Simulation summary

monoclinic Ga$_2$CuSc$_8$ (No. 12) / r²SCAN / log moment slope with log volume: 2.40 / hydrostatic bulk modulus: 66.8 GPa
cubic WTi$_3$ (No. 225) / r²SCAN / log moment slope with log volume: 0.97 / hydrostatic bulk modulus: 153 GPa
orthorhombic Rh$_5$MnB$_2$ (No. 71) / r²SCAN / log moment slope with log volume: 0.60 / hydrostatic bulk modulus: 219 GPa
tetragonal Ga$_4$Ir$_5$Mn (No. 123) / r²SCAN / log moment slope with log volume: 0.33 / hydrostatic bulk modulus: 238 GPa